Relaxed structures from a DFT study of SiH3 adsorbed on Si-terminated NiSi2(111) precovered with 1.7 PF3 per nm²

They can include metastable forms and reference structures, such as a clean host or a free molecule. Learned potentials proposed many of the starting structures, and made any amorphous part.

A slab (F6H3Ni36P2Si73), relaxed in rev-vdW-DF2 with the first 54 atoms held:
120
Lattice="11.5344 0 0 -5.7672 9.9891 0 0 0 27.5" pbc="T T F"
Si 0 2.22 6
Si 3.845 2.22 6
Si 7.69 2.22 6
Si -1.922 5.55 6
Si 1.922 5.55 6
Si 5.767 5.55 6
Si -3.845 8.879 6
Si 0 8.879 6
Si 3.845 8.879 6
Ni 1.922 1.11 6.785
Ni 5.767 1.11 6.785
Ni 9.612 1.11 6.785
Ni 0 4.44 6.785
Ni 3.845 4.44 6.785
Ni 7.69 4.44 6.785
Ni -1.922 7.769 6.785
Ni 1.922 7.769 6.785
Ni 5.767 7.769 6.785
Si 0 0 7.57
Si 3.845 0 7.57
Si 7.69 0 7.57
Si -1.922 3.33 7.57
Si 1.922 3.33 7.57
Si 5.767 3.33 7.57
Si -3.845 6.659 7.57
Si 0 6.659 7.57
Si 3.845 6.659 7.57
Si 1.922 1.11 9.139
Si 5.767 1.11 9.139
Si 9.612 1.11 9.139
Si 0 4.44 9.139
Si 3.845 4.44 9.139
Si 7.69 4.44 9.139
Si -1.922 7.769 9.139
Si 1.922 7.769 9.139
Si 5.767 7.769 9.139
Ni 0 0 9.924
Ni 3.845 0 9.924
Ni 7.69 0 9.924
Ni -1.922 3.33 9.924
Ni 1.922 3.33 9.924
Ni 5.767 3.33 9.924
Ni -3.845 6.659 9.924
Ni 0 6.659 9.924
Ni 3.845 6.659 9.924
Si 0 2.22 10.709
Si 3.845 2.22 10.709
Si 7.69 2.22 10.709
Si -1.922 5.55 10.709
Si 1.922 5.55 10.709
Si 5.767 5.55 10.709
Si -3.845 8.879 10.709
Si 0 8.879 10.709
Si 3.845 8.879 10.709
Si -1.889 3.311 12.282
Si 1.954 3.309 12.275
Si 5.804 3.308 12.275
Si -3.808 6.639 12.275
Si 0.031 6.638 12.275
Si 3.878 6.64 12.268
Si -5.733 9.972 12.275
Si -1.89 9.97 12.284
Si 1.956 9.972 12.275
Ni 1.959 5.529 13.045
Ni 5.802 5.529 13.045
Ni 3.881 8.857 13.045
Ni 0.037 2.198 13.069
Ni 3.881 2.208 13.057
Ni 7.725 2.198 13.069
Ni -1.886 5.53 13.069
Ni -3.817 8.854 13.057
Ni 0.044 8.854 13.058
Si 9.65 1.084 13.842
Si 0.041 4.42 13.842
Si 7.725 4.419 13.84
Si 1.965 1.086 13.859
Si 5.802 1.086 13.859
Si 3.883 4.427 13.854
Si 1.969 7.743 13.855
Si 5.797 7.743 13.854
Si -1.884 7.751 13.859
Si 3.899 2.232 15.443
Si 1.953 5.503 15.427
Si 5.846 5.504 15.427
Si -3.828 8.826 15.443
Si 0.093 8.825 15.445
Si 3.9 8.876 15.427
Si 0.064 2.183 15.474
Si 7.736 2.182 15.473
Si -1.866 5.528 15.473
Ni 9.667 1.066 16.129
Ni 0.065 4.413 16.129
Ni 7.734 4.414 16.128
Ni 1.989 1.072 16.16
Ni 5.811 1.071 16.161
Ni 3.9 4.427 16.162
Ni 1.994 7.728 16.164
Ni 5.806 7.728 16.161
Ni -1.867 7.75 16.16
Si 3.9 6.628 16.824
Si -1.867 9.957 16.81
Si -1.867 3.298 16.889
Si 1.974 3.303 16.939
Si 5.824 3.302 16.938
Si -3.793 6.624 16.938
Si 0.057 6.623 16.939
Si -5.719 9.957 16.939
Si 1.982 9.958 16.939
Si -1.876 3.303 19.229
P 3.91 6.631 19.239
P -1.881 9.954 19.16
H -0.656 2.599 19.738
H 8.434 2.599 19.728
H -1.878 4.716 19.727
F 3.883 1.351 19.898
F -3.086 9.259 19.887
F -0.684 9.259 19.9
F 2.713 5.938 19.984
F 5.118 5.938 19.968
F 3.915 8.021 19.973

A slab (F6H3Ni36P2Si73), relaxed in rev-vdW-DF2 with the first 54 atoms held:
120
Lattice="11.5344 0 0 -5.7672 9.9891 0 0 0 27.5" pbc="T T F"
Si 0 2.22 6
Si 3.845 2.22 6
Si 7.69 2.22 6
Si -1.922 5.55 6
Si 1.922 5.55 6
Si 5.767 5.55 6
Si -3.845 8.879 6
Si 0 8.879 6
Si 3.845 8.879 6
Ni 1.922 1.11 6.785
Ni 5.767 1.11 6.785
Ni 9.612 1.11 6.785
Ni 0 4.44 6.785
Ni 3.845 4.44 6.785
Ni 7.69 4.44 6.785
Ni -1.922 7.769 6.785
Ni 1.922 7.769 6.785
Ni 5.767 7.769 6.785
Si 0 0 7.57
Si 3.845 0 7.57
Si 7.69 0 7.57
Si -1.922 3.33 7.57
Si 1.922 3.33 7.57
Si 5.767 3.33 7.57
Si -3.845 6.659 7.57
Si 0 6.659 7.57
Si 3.845 6.659 7.57
Si 1.922 1.11 9.139
Si 5.767 1.11 9.139
Si 9.612 1.11 9.139
Si 0 4.44 9.139
Si 3.845 4.44 9.139
Si 7.69 4.44 9.139
Si -1.922 7.769 9.139
Si 1.922 7.769 9.139
Si 5.767 7.769 9.139
Ni 0 0 9.924
Ni 3.845 0 9.924
Ni 7.69 0 9.924
Ni -1.922 3.33 9.924
Ni 1.922 3.33 9.924
Ni 5.767 3.33 9.924
Ni -3.845 6.659 9.924
Ni 0 6.659 9.924
Ni 3.845 6.659 9.924
Si 0 2.22 10.709
Si 3.845 2.22 10.709
Si 7.69 2.22 10.709
Si -1.922 5.55 10.709
Si 1.922 5.55 10.709
Si 5.767 5.55 10.709
Si -3.845 8.879 10.709
Si 0 8.879 10.709
Si 3.845 8.879 10.709
Si -1.89 3.31 12.282
Si 1.954 3.309 12.275
Si 5.803 3.308 12.275
Si -3.808 6.638 12.275
Si 0.031 6.638 12.275
Si 3.878 6.64 12.268
Si -5.733 9.972 12.275
Si -1.89 9.97 12.284
Si 1.956 9.972 12.275
Ni 1.96 5.53 13.046
Ni 5.802 5.529 13.045
Ni 3.881 8.857 13.045
Ni 0.037 2.199 13.069
Ni 3.881 2.208 13.057
Ni 7.724 2.198 13.069
Ni -1.886 5.529 13.069
Ni -3.817 8.853 13.058
Ni 0.043 8.854 13.058
Si 9.65 1.084 13.842
Si 0.041 4.42 13.842
Si 7.725 4.419 13.84
Si 1.964 1.085 13.859
Si 5.801 1.086 13.859
Si 3.883 4.426 13.853
Si 1.968 7.743 13.855
Si 5.797 7.742 13.855
Si -1.885 7.751 13.858
Si 3.899 2.232 15.443
Si 1.954 5.504 15.428
Si 5.846 5.503 15.427
Si -3.828 8.825 15.444
Si 0.092 8.825 15.445
Si 3.899 8.876 15.427
Si 0.064 2.183 15.474
Si 7.735 2.181 15.473
Si -1.866 5.528 15.473
Ni 9.667 1.066 16.128
Ni 0.066 4.414 16.129
Ni 7.734 4.413 16.128
Ni 1.988 1.071 16.16
Ni 5.811 1.071 16.161
Ni 3.901 4.426 16.161
Ni -1.867 7.749 16.16
Ni 1.994 7.728 16.163
Ni 5.805 7.727 16.163
Si 3.9 6.627 16.825
Si -1.867 9.957 16.81
Si -1.867 3.298 16.889
Si 1.975 3.303 16.939
Si 5.824 3.302 16.938
Si -3.793 6.623 16.938
Si 0.057 6.623 16.939
Si -5.719 9.957 16.939
Si 1.982 9.958 16.939
Si -1.876 3.299 19.229
P 3.864 6.604 19.241
P -1.876 9.942 19.16
H -0.656 2.594 19.737
H 8.434 2.592 19.724
H -1.88 4.71 19.731
F 3.874 1.334 19.906
F 2.658 5.886 19.946
F -3.071 9.23 19.887
F -0.669 9.256 19.892
F 5.062 5.915 19.989
F 3.835 7.983 19.994

A slab (F6H3Ni36P2Si73), relaxed in rev-vdW-DF2 with the first 54 atoms held:
120
Lattice="11.5344 0 0 -5.7672 9.9891 0 0 0 27.5" pbc="T T F"
Si 0 2.22 6
Si 3.845 2.22 6
Si 7.69 2.22 6
Si -1.922 5.55 6
Si 1.922 5.55 6
Si 5.767 5.55 6
Si -3.845 8.879 6
Si 0 8.879 6
Si 3.845 8.879 6
Ni 1.922 1.11 6.785
Ni 5.767 1.11 6.785
Ni 9.612 1.11 6.785
Ni 0 4.44 6.785
Ni 3.845 4.44 6.785
Ni 7.69 4.44 6.785
Ni -1.922 7.769 6.785
Ni 1.922 7.769 6.785
Ni 5.767 7.769 6.785
Si 0 0 7.57
Si 3.845 0 7.57
Si 7.69 0 7.57
Si -1.922 3.33 7.57
Si 1.922 3.33 7.57
Si 5.767 3.33 7.57
Si -3.845 6.659 7.57
Si 0 6.659 7.57
Si 3.845 6.659 7.57
Si 1.922 1.11 9.139
Si 5.767 1.11 9.139
Si 9.612 1.11 9.139
Si 0 4.44 9.139
Si 3.845 4.44 9.139
Si 7.69 4.44 9.139
Si -1.922 7.769 9.139
Si 1.922 7.769 9.139
Si 5.767 7.769 9.139
Ni 0 0 9.924
Ni 3.845 0 9.924
Ni 7.69 0 9.924
Ni -1.922 3.33 9.924
Ni 1.922 3.33 9.924
Ni 5.767 3.33 9.924
Ni -3.845 6.659 9.924
Ni 0 6.659 9.924
Ni 3.845 6.659 9.924
Si 0 2.22 10.709
Si 3.845 2.22 10.709
Si 7.69 2.22 10.709
Si -1.922 5.55 10.709
Si 1.922 5.55 10.709
Si 5.767 5.55 10.709
Si -3.845 8.879 10.709
Si 0 8.879 10.709
Si 3.845 8.879 10.709
Si -1.89 3.311 12.277
Si 1.953 3.309 12.273
Si 5.801 3.31 12.275
Si -3.81 6.64 12.276
Si 0.032 6.639 12.276
Si 3.88 6.639 12.263
Si -5.734 9.973 12.273
Si -1.889 9.97 12.278
Si 1.955 9.972 12.275
Ni 3.881 8.852 13.05
Ni 0.033 2.201 13.07
Ni 3.878 2.205 13.059
Ni 7.727 2.198 13.068
Ni -1.884 5.528 13.069
Ni 1.965 5.531 13.052
Ni 5.798 5.531 13.055
Ni -3.814 8.859 13.058
Ni 0.04 8.857 13.063
Si 9.649 1.079 13.834
Si 0.046 4.423 13.838
Si 7.723 4.421 13.836
Si 1.963 7.745 13.846
Si 1.963 1.086 13.856
Si 5.799 1.088 13.851
Si 3.883 4.419 13.859
Si 5.804 7.747 13.855
Si -1.886 7.752 13.852
Si 3.898 2.193 15.447
Si 1.982 5.516 15.433
Si 5.818 5.519 15.438
Si -3.793 8.845 15.446
Si 3.902 8.845 15.43
Si 0.057 2.189 15.466
Si 7.739 2.184 15.467
Si -1.866 5.523 15.468
Si 0.062 8.843 15.454
Ni 9.666 1.062 16.117
Ni 0.071 4.417 16.123
Ni 7.728 4.416 16.119
Ni 1.99 7.731 16.139
Ni 1.98 1.076 16.16
Ni 5.812 1.076 16.151
Ni 3.9 4.409 16.166
Ni -1.87 7.745 16.152
Ni 5.822 7.736 16.16
Si -1.869 3.298 16.875
Si 1.97 3.306 16.9
Si 5.828 3.304 16.904
Si -3.793 6.617 16.902
Si 0.062 6.623 16.909
Si 3.9 6.628 16.876
Si -5.727 9.96 16.887
Si -1.872 9.959 16.887
Si 1.985 9.957 16.908
Si -1.871 3.314 19.219
P 0.225 8.773 19.389
H -0.636 2.623 19.704
H 8.448 2.592 19.706
H -1.882 4.734 19.688
F -3.919 8.839 19.841
F 5.615 7.536 20.091
F 1.53 8.164 20.081
F 5.948 0.15 20.216
F -0.85 7.981 20.262
P 6.089 9.047 20.264
F 6.31 9.019 21.84

A slab (F6H3Ni36P2Si73), relaxed in rev-vdW-DF2 with the first 54 atoms held:
120
Lattice="11.5344 0 0 -5.7672 9.9891 0 0 0 27.5" pbc="T T F"
Si 0 2.22 6
Si 3.845 2.22 6
Si 7.69 2.22 6
Si -1.922 5.55 6
Si 1.922 5.55 6
Si 5.767 5.55 6
Si -3.845 8.879 6
Si 0 8.879 6
Si 3.845 8.879 6
Ni 1.922 1.11 6.785
Ni 5.767 1.11 6.785
Ni 9.612 1.11 6.785
Ni 0 4.44 6.785
Ni 3.845 4.44 6.785
Ni 7.69 4.44 6.785
Ni -1.922 7.769 6.785
Ni 1.922 7.769 6.785
Ni 5.767 7.769 6.785
Si 0 0 7.57
Si 3.845 0 7.57
Si 7.69 0 7.57
Si -1.922 3.33 7.57
Si 1.922 3.33 7.57
Si 5.767 3.33 7.57
Si -3.845 6.659 7.57
Si 0 6.659 7.57
Si 3.845 6.659 7.57
Si 1.922 1.11 9.139
Si 5.767 1.11 9.139
Si 9.612 1.11 9.139
Si 0 4.44 9.139
Si 3.845 4.44 9.139
Si 7.69 4.44 9.139
Si -1.922 7.769 9.139
Si 1.922 7.769 9.139
Si 5.767 7.769 9.139
Ni 0 0 9.924
Ni 3.845 0 9.924
Ni 7.69 0 9.924
Ni -1.922 3.33 9.924
Ni 1.922 3.33 9.924
Ni 5.767 3.33 9.924
Ni -3.845 6.659 9.924
Ni 0 6.659 9.924
Ni 3.845 6.659 9.924
Si 0 2.22 10.709
Si 3.845 2.22 10.709
Si 7.69 2.22 10.709
Si -1.922 5.55 10.709
Si 1.922 5.55 10.709
Si 5.767 5.55 10.709
Si -3.845 8.879 10.709
Si 0 8.879 10.709
Si 3.845 8.879 10.709
Si -1.888 3.308 12.274
Si 1.956 3.309 12.278
Si 5.799 3.31 12.276
Si -3.812 6.64 12.264
Si 0.035 6.639 12.274
Si 3.876 6.638 12.276
Si -5.734 9.973 12.274
Si -1.89 9.972 12.273
Si 1.953 9.969 12.275
Ni 0.037 2.2 13.07
Ni 3.881 2.2 13.07
Ni 7.724 2.202 13.058
Ni -1.893 5.533 13.052
Ni 1.959 5.526 13.072
Ni 5.809 5.532 13.059
Ni -3.808 8.851 13.051
Ni 0.029 8.855 13.06
Ni 3.882 8.856 13.055
Si 1.961 1.079 13.835
Si 0.03 4.422 13.835
Si 3.889 4.42 13.836
Si 7.73 4.417 13.85
Si 5.805 7.75 13.845
Si 5.81 1.083 13.855
Si 9.646 1.085 13.855
Si -1.888 7.746 13.857
Si 1.959 7.753 13.854
Si 7.746 2.189 15.446
Si -1.872 5.519 15.432
Si 5.823 5.519 15.441
Si -3.787 8.844 15.431
Si 0.047 8.841 15.446
Si 3.902 8.844 15.441
Si 0.054 2.185 15.468
Si 3.908 2.182 15.468
Si 1.978 5.521 15.472
Ni 1.982 1.058 16.119
Ni 0.037 4.418 16.119
Ni 3.913 4.412 16.12
Ni 7.747 4.405 16.148
Ni 5.824 7.742 16.14
Ni 5.832 1.067 16.16
Ni 9.663 1.073 16.16
Ni -1.871 7.734 16.164
Ni 1.974 7.744 16.159
Si -1.865 3.304 16.902
Si 1.975 3.295 16.879
Si 5.816 3.3 16.904
Si -3.794 6.626 16.879
Si 0.049 6.619 16.902
Si 3.9 6.625 16.905
Si -5.704 9.959 16.897
Si -1.877 9.958 16.901
Si 1.981 9.953 16.874
Si 1.79 3.24 19.217
P 5.881 5.649 19.337
H 0.526 2.502 19.527
H 1.719 4.634 19.748
H 2.961 2.511 19.795
F 7.856 1.763 19.872
F 5.955 7.063 20.075
F 6.095 0.16 20.164
F 7.049 4.933 20.171
F 4.663 5.053 20.188
P 6.315 1.737 20.295
F 6.534 1.786 21.87
